Q: What does r²SCAN+rVV10 give for Ga5CsTe8 (100) in I-4m2?
A: The surface energy per unit area is 0.4 J/m^2.

Task: estimate the r²SCAN+rVV10 result for KTaSe2 in P63/mmc.
Answer: density 7.04 g/cm^3 and energy of cohesion 4.77 eV atom⁻¹

Q: What does r²SCAN give for Ta4CoSi in P4/mbm?
A: The density is 14.29 g/cm^3, the E_compound − E_competing phases is 21 meV/atom, the energy of cohesion is 7.29 eV atom⁻¹ and the total DOS at the Fermi energy is 0.64 per eV per atom.

Q: What does r²SCAN give for PaNbO5 in Pbcm?
A: The shear modulus μ is 70 GPa and the E-modulus is 186 GPa.

Q: What does r²SCAN give for Ca2TaNbN4 in P2/m?
A: The E_form is -1.4 eV atom⁻¹.

Q: What does r²SCAN+rVV10 give for Bi4Ti (100) in P4/mcc?
A: The surface energy per unit area is 0.4 J/m^2.

Q: What does r²SCAN give for Fe2Er3C3 (101) in Pnma?
A: The surface energy per unit area is 1.4 J/m^2.

Q: What does HSE06, intrinsic part, bands filled at 300 K give for BiTe2 in C2/m?
A: The spin Hall conductivity σ_SH from the HSE06 hybrid functional is 448 ħ/e S/cm and the unconventional spin Hall conductivity (HSE06, spin polarisation along the spin flow) is 125 ħ/e S/cm.

Q: What does GGA-PBEsol give for RhTi4N2 in I4/mmm?
A: The density is 6.42 g/cm^3, the E_compound − E_competing phases is 32 meV/atom and the total DOS at the Fermi energy is 0.67 per eV per atom.

Q: What does G0W0@r²SCAN give for Rh3Ti4 in R-3?
A: The G0W0 electron lifetime at 2 eV is 2.4 fs, the mean free path for inelastic scattering of 2 eV electrons at the G0W0 level is 0.6 nm, the mean free path for inelastic scattering of 5 eV electrons at the G0W0 level is 0.6 nm, the G0W0 hole lifetime at 2 eV is 6.4 fs and the inelastic mean free path (IMFP) of 2 eV holes from G₀W₀ is 2.1 nm.

Q: What does r²SCAN give for Ga2ScGe in P4/mmm?
A: The E_form is -0.4 eV atom⁻¹.

Task: estimate the r²SCAN, of the electrons alone, at long wavelengths result for Re2TlKO8 in I-4.
Answer: linear birefringence 0.002 and refraction index 1.762

Task: estimate the r²SCAN result for InMg3H2 in P4mm.
Answer: calculated E_g 0.0 eV

Q: What does r²SCAN give for In3AgLa6Se14 in P3?
A: The bulk modulus B is 45 GPa.

Task: estimate the Meep, on r²SCAN+U with the gap of HSE06 result for CdCu2O4 in P2/c.
Answer: wire-grid polarizer extinction ratio at 365 nm 16.3 dB and WGP transmittance at 365 nm 73 %

Experimentally, VSi2 (P6422) has a density of 4.71 g/cm³ (CrSi2 type, X-ray).
Task: estimate the r²SCAN result for C40 vanadium disilicide in P6_422.
Answer: density 4.75 g/cm^3, E_compound − E_competing phases -115 meV/atom, energy of cohesion 5.13 eV atom⁻¹ and total DOS at the Fermi energy 0.52 per eV per atom

Q: What does r²SCAN give for GaPd5I2 in I4/mmm?
A: The net spin moment is 0.0 Bohr magnetons per atom.

Task: estimate the HSE06 result for ZrTeSe2 in P2_1/c.
Answer: calculated E_g 1.1 eV

Q: What does a learned potential, on a structure that the potential relaxed and DFT didn't give for Zr2TiTe2 in I4/mmm?
A: The MLIP-relaxed volume (no DFT relaxation) is 23.89 Å³/atom, the energy of formation ΔE_f from a machine-learned interatomic potential at the geometry optimized with that potential rather than DFT is -0.766 eV atom⁻¹ and the MLP-predicted formation energy with respect to competing phases for a structure relaxed by the MLP only, without DFT is 91 meV/atom.

Task: estimate the r²SCAN, of the electrons alone, at long wavelengths result for Al2La2TeSe5 in Amm2.
Answer: linear birefringence 0.022 and refraction index 3.058

Q: What does r²SCAN+rVV10 give for Li3Se4 in C2?
A: The density is 3.75 g/cm^3, the E_compound − E_competing phases is 57 meV/atom and the energy of cohesion is 3.10 eV atom⁻¹.

Q: What does Boltzmann equation in r²SCAN, with Hf's mass set to 18 give for hafnium silicate in I4_1/amd (temperature: 300, mass of: Hf, mass: 18.0)?
A: The average lattice thermal conductivity at 300 K (BTE, r2SCAN) with the atomic mass of one element changed is 32.65 W m⁻¹ K⁻¹, the lattice thermal conductivity along the most conductive direction at 300 K (BTE, r2SCAN, atomic mass of one element changed) is 35.69 W m⁻¹ K⁻¹, the smallest principal component of the lattice thermal conductivity tensor at 300 K from the Boltzmann transport equation with r²SCAN and a modified mass for one element is 31.13 W m⁻¹ K⁻¹, the ratio of κ_ph along the most conductive direction to that along the least conductive at 300 K with one element assigned a different mass (Boltzmann transport, r²SCAN meta-GGA) is 1.15, the direction-averaged κ_L at 300 K without isotope scattering (r2SCAN phonon BTE, modified atomic mass for one element) is 32.80 W m⁻¹ K⁻¹ and the mean phonon Γ/ω at 300 K (r2SCAN BTE, atomic mass of one species altered) is 0.85 %.

Task: estimate the r²SCAN+rVV10 result for CuCdGe3As5 in Cc.
Answer: shear modulus μ 37 GPa and E-modulus 94 GPa

Task: estimate the GGA-PBEsol result for YCl2 in P63/mmc (remark: the magnetic order is undecided).
Answer: maximum on-site magnetic moment 0.31 Bohr magnetons, μ_0M_s 0.00 T, magnitude of the spin polarisation P at the Fermi energy 0.00 % and energy of the lowest non-ferromagnetic order relative to the ferromagnetic state -3 meV per magnetic atom